First-principles data

Hf(cyclo[CCHCHCHCH])(CH3)2Cp adsorbed on Si-terminated HfSi(210) (axes b < c < a) by rev-vdW-DF2 (remark: an adsorbate's ring lies on the surface, and has nearly left its metal) => minimum adsorbate–surface Hf–Si distance 2.79 Å, d_min(Hf_ads-Hf_surf) 3.47 Å, minimum adsorbate–surface C–Hf distance 2.36 Å, minimum adsorbate–surface H–Hf distance 2.21 Å, minimum adsorbate–surface C–Si distance 1.98 Å, maximum Hf-C bond length within the adsorbate 2.56 Å